Simulation summary

When a-GeSiSe (atomic ratio Ge:Si:Se = 23:6:71) is calculated with r2SCAN+rVV10 (remark: a learned potential made the glass), the optical relative permittivity ε_opt is 5.80 and the relative permittivity εr (static) is 8.00.
When a-Al–Sc–Si–O (20.7 at.% Al, 8.8 at.% Sc, 8.8 at.% Si and 61.8 at.% O) is calculated with r²SCAN (remark: a learned potential made the glass), the form. energy is -3.193 eV atom⁻¹.
When amorphous Si54H46 at 1.704 g/cm³ is calculated with r2SCAN+rVV10 (remark: a learned potential made the glass), the optical relative permittivity ε_opt is 7.47 and the relative permittivity εr (static) is 9.10.
We ran r2SCAN+rVV10 on amorphous B58Si24Y18 oxide (remark: a learned potential made the glass) and found that its Born effective charge averaged over B atoms is 2.27 e, its Born effective charge averaged over O atoms is -1.71 e, its Born effective charge averaged over Si atoms is 3.30 e and its Born effective charge averaged over Y atoms is 3.65 e.
We ran r2SCAN+rVV10 on amorphous Si47Te53 (remark: a learned potential made the glass) and found that its constant-volume specific heat (harmonic approximation, 100 K) is 0.181 J g⁻¹ K⁻¹, its constant-volume specific heat (harmonic approximation, 150 K) is 0.223 J g⁻¹ K⁻¹, its constant-volume specific heat (harmonic approximation, 200 K) is 0.250 J g⁻¹ K⁻¹, its constant-volume specific heat (harmonic approximation, 250 K) is 0.267 J g⁻¹ K⁻¹, its constant-volume specific heat (harmonic approximation, 300 K) is 0.278 J g⁻¹ K⁻¹ and its constant-volume specific heat (harmonic approximation, 400 K) is 0.290 J g⁻¹ K⁻¹.
We ran r2SCAN+rVV10 on a-Si–P–Sr–O (20 at.% Si, 8.1 at.% P, 5.8 at.% Sr and 66.1 at.% O) (remark: a learned potential made the glass) and found that its dens. is 2.705 g/cc, its elastic modulus is 48.054 GPa, its mean cation coordination number is 4.468, its average bond distance is 1.849 Å and its energy of formation from the elements is -2.876 eV atom⁻¹.
We ran r2SCAN+rVV10 on a-Si:H (72 at.% Si and 28 at.% H, density 2.260 g/cm³) (remark: a learned potential made the glass) and found that its constant-volume specific heat (harmonic approximation, 100 K) is 0.311 J g⁻¹ K⁻¹, its constant-volume specific heat (harmonic approximation, 150 K) is 0.483 J g⁻¹ K⁻¹, its constant-volume specific heat (harmonic approximation, 200 K) is 0.626 J g⁻¹ K⁻¹, its constant-volume specific heat (harmonic approximation, 250 K) is 0.736 J g⁻¹ K⁻¹, its constant-volume specific heat (harmonic approximation, 300 K) is 0.817 J g⁻¹ K⁻¹ and its constant-volume specific heat (harmonic approximation, 400 K) is 0.922 J g⁻¹ K⁻¹.
When a-Sn–Zr–Ge–O (26.7 at.% Sn, 4.7 at.% Zr, 2 at.% Ge and 66.7 at.% O) is calculated with r2SCAN+rVV10 (remark: a learned potential made the glass), the amorphous limit of thermal conductivity (Cahill–Pohl) at room temperature is 0.98 W/m-K, the Cahill-Pohl minimum thermal conductivity at high temperature is 1.1 W/m-K, the longitudinal speed of sound is 5.33 km s⁻¹ and the shear wave velocity is 2.74 km s⁻¹.
We ran r2SCAN+rVV10 on a-Hf–Sr–Sc–O (20.3 at.% Hf, 11.5 at.% Sr, 6.5 at.% Sc and 61.8 at.% O) (remark: a learned potential made the glass) and found that its constant-volume specific heat (harmonic approximation, 500 K) is 0.383 J g⁻¹ K⁻¹ and its constant-volume specific heat (harmonic approximation, 600 K) is 0.394 J g⁻¹ K⁻¹.
When cerium incorporated on the titanium site in a-TiO2 (mean across sites) is calculated with r²SCAN (remark: the same calculation in HSE06 failed its lab check; a learned potential made the glass), the (+/0) thermodynamic transition level above the valence band edge is 0.35 eV and the (0/−) thermodynamic transition level above the valence band edge is 2.51 eV.
When a-SbTeSe (atomic ratio Sb:Te:Se = 20:66:14) is calculated with r2SCAN+rVV10 (remark: a learned potential made the glass), the constant-volume specific heat (harmonic approximation, 100 K) is 0.176 J g⁻¹ K⁻¹, the constant-volume specific heat (harmonic approximation, 150 K) is 0.192 J g⁻¹ K⁻¹, the constant-volume specific heat (harmonic approximation, 200 K) is 0.199 J g⁻¹ K⁻¹, the constant-volume specific heat (harmonic approximation, 250 K) is 0.202 J g⁻¹ K⁻¹, the constant-volume specific heat (harmonic approximation, 300 K) is 0.204 J g⁻¹ K⁻¹ and the constant-volume specific heat (harmonic approximation, 400 K) is 0.206 J g⁻¹ K⁻¹.
When a-Al–Zr–O (29.4 at.% Al, 8.8 at.% Zr and 61.8 at.% O) is calculated with r2SCAN+rVV10 (remark: a learned potential made the glass), the optical relative permittivity ε_opt is 3.32 and the relative permittivity εr (static) is 12.0.